Simulation summary

crystal & symmetry & case & theory & remark & result \\
\hline
Ba2AuAs & Fm-3m & - & DFT-PBEsol & - & softest optical mode frequency at q = 0 (negative if unstable) 55.70 1/cm \\
Hf3TaPd2 & P4mm & - & DFT-PBEsol & - & softest optical mode frequency at q = 0 (negative if unstable) 56.55 1/cm \\
double perovskite Ca₃WO₆ & - & +0.75% shear strain between [100] and [010] & DFT-r2SCAN & - & softest optical mode frequency at q = 0 (negative if unstable) 76.30 1/cm; orientationally averaged electronic relative permittivity εr,∞ 4.044; polarization-averaged long-wavelength refractive index 2.011 \\
tetragonal Mg₃Y₂Zr & P4/mmm & - & DFT-PBEsol & - & softest optical mode frequency at q = 0 (negative if unstable) 84.84 1/cm; phonon resistivity ρph perpendicular to c at room temperature 116.0 uOhm cm; c-axis electron-phonon resistivity at room temperature 89.77 uOhm cm; EPC constant λ 0.574; 300 K electron mean free path 2.098 nm \\
monoclinic ordered AuGaSe₁.₅S₀.₅ & Pm & - & rVV10 & - & softest optical mode frequency at q = 0 (negative if unstable) 40.43 1/cm \\
tetragonal CdCN₂ & I4̄2d & +1.5% biaxial strain in the (100) plane & DFT-HSE06 & - & softest optical mode frequency at q = 0 (negative if unstable) 34.86 1/cm \\
monoclinic TaTi₃CN & Cm & - & PET-OMat-S (machine-learned potential) & - & softest optical mode frequency at q = 0 (negative if unstable) 157.1 1/cm \\
trigonal PdO₂ & P3̄m1 & - & vdW-DF3-opt1 & - & softest optical mode frequency at q = 0 (negative if unstable) 491.8 1/cm \\
hexagonal PF₅ & P6₃/mmc & - & r2SCAN+D3(BJ) & - & softest optical mode frequency at q = 0 (negative if unstable) 41.98 1/cm \\
trigonal PdTe₂ & P3̄m1 & -1.5% uniaxial strain along [0001] & AM05 & doubtful: the differences between the cells may be largely numerical noise or rounding & softest optical mode frequency at q = 0 (negative if unstable) 66.66 1/cm \\
K5PS & P4/mmm & - & SOGGA & - & softest optical mode frequency at q = 0 (negative if unstable) 49.10 1/cm \\
rhombohedral Na₂Li₂CaP₂ & R3̄m & - & r2SCAN+D3(BJ)-ATM & - & softest optical mode frequency at q = 0 (negative if unstable) 137.2 1/cm; orientationally averaged electronic relative permittivity εr,∞ 6.492; polarization-averaged long-wavelength refractive index 2.548 \\
hexagonal ScCuSi & P6₃/mmc & +0.8% biaxial strain in the (0001) plane & DFT-PBEsol & - & softest optical mode frequency at q = 0 (negative if unstable) -170.8 1/cm \\
CsZnP & P63/mmc & - & DFT-r2SCAN & - & softest optical mode frequency at q = 0 (negative if unstable) 42.24 1/cm \\
tetragonal CaAl₃Au₄ & P4/mmm & - & PET-MAD-S 1.6 (machine-learned potential) & - & softest optical mode frequency at q = 0 (negative if unstable) -40.28 1/cm \\
hexagonal Al₅C₃N & P6₃mc & -3% biaxial strain in the (10-10) plane & DFT-r2SCAN & - & softest optical mode frequency at q = 0 (negative if unstable) 87.43 1/cm; orientationally averaged electronic relative permittivity εr,∞ 6.412; polarization-averaged long-wavelength refractive index 2.532 \\
cubic LaPt₄Ag & F4̄3m & - & DFT-PBEsol & - & softest optical mode frequency at q = 0 (negative if unstable) 62.18 1/cm; EPC constant λ 0.698; 300 K electron mean free path 3.668 nm \\
tetragonal MnAg₂AuS₄ & I4̄2m & -0.5% biaxial strain in the (001) plane & MACE-MPA-0 (machine-learned potential) & - & softest optical mode frequency at q = 0 (negative if unstable) 23.26 1/cm \\
cubic Mg₆HfO₈ & Fm3̄m & - & r2SCAN+D3(BJ) & - & softest optical mode frequency at q = 0 (negative if unstable) 155.6 1/cm; orientationally averaged electronic relative permittivity εr,∞ 3.152; polarization-averaged long-wavelength refractive index 1.775; optical birefringence (extraordinary minus ordinary) 0.000 \\
hexagonal SrCdOTe & P6₃mc & on the lattice of SrZnOTe & r2SCAN+D3(BJ)-ATM & - & softest optical mode frequency at q = 0 (negative if unstable) 46.14 1/cm; orientationally averaged electronic relative permittivity εr,∞ 5.675; polarization-averaged long-wavelength refractive index 2.382 \\
monoclinic ordered Hg₀.₂₅Zn₀.₅Cd₀.₂₅S₀.₂₅Se₀.₇₅ & Cm & - & DFT-HSE06 & - & softest optical mode frequency at q = 0 (negative if unstable) 30.29 1/cm \\
orthorhombic WV₂Ru₅ & Fmm2 & - & PET-OMAD-S (machine-learned potential) & - & softest optical mode frequency at q = 0 (negative if unstable) 96.77 1/cm \\
PtRh & P-6m2 & - & DFT-r2SCAN & - & softest optical mode frequency at q = 0 (negative if unstable) 74.08 1/cm; phonon resistivity ρph perpendicular to c at room temperature 20.60 uOhm cm; c-axis electron-phonon resistivity at room temperature 18.73 uOhm cm; EPC constant λ 0.929; 300 K electron mean free path 2.407 nm \\
orthorhombic InAlPBi & P222₁ & - & DFT (LDA) & - & softest optical mode frequency at q = 0 (negative if unstable) 32.15 1/cm \\